[the study of adsorption in HSE06 (starting from r2SCAN+rVV10's structures)] LaOSn(101) in No. 129, slab: large: energy of hydrogen adsorption with the Heyd–Scuseria–Ernzerhof (HSE06) functional = -0.01 eV
[the study of adsorption in HSE06 (starting from r2SCAN's structures)] Pd4Sn3 in I4/mmm, (110) surface: energy of hydrogen adsorption with the Heyd–Scuseria–Ernzerhof (HSE06) functional = 0.05 eV, ΔE_ads(CO) at the HSE06 level = -0.517 eV, HSE06 adsorption energy of H relative to that of CO = 0.57 eV
[the study of adsorption in HSE06 (starting from r2SCAN's structures)] MgNiO9Ti3Zn(0001) in No. 143 (remark: on one of two sides that nearly tie): energy of hydrogen adsorption with the Heyd–Scuseria–Ernzerhof (HSE06) functional = 0.79 eV
[the study of adsorption in HSE06 (starting from r2SCAN's structures)] ZrZnGa2 in P4/mmm, (111) surface: energy of hydrogen adsorption with the Heyd–Scuseria–Ernzerhof (HSE06) functional = -0.357 eV
[the study of adsorption in HSE06 (starting from r2SCAN+rVV10's structures)] BiNaRb2Se4(110) in No. 121, slab: large: energy of hydrogen adsorption with the Heyd–Scuseria–Ernzerhof (HSE06) functional = 0.04 eV
[the study of adsorption in HSE06 (starting from r2SCAN's structures)] Cu3PO4 in P-3m1, (0001) surface: energy of hydrogen adsorption with the Heyd–Scuseria–Ernzerhof (HSE06) functional = 1.12 eV
[the study of adsorption in HSE06 (starting from r2SCAN's structures)] Ag2C3Se3 in P-1, (111) surface: energy of hydrogen adsorption with the Heyd–Scuseria–Ernzerhof (HSE06) functional = 0.208 eV, ΔE_ads(CO) at the HSE06 level = -0.18 eV, HSE06 adsorption energy of H relative to that of CO = 0.38 eV
[the study of adsorption in HSE06 (starting from r2SCAN's structures)] HfZrRu2 in Fm-3m, (110) surface: energy of hydrogen adsorption with the Heyd–Scuseria–Ernzerhof (HSE06) functional = -1.262 eV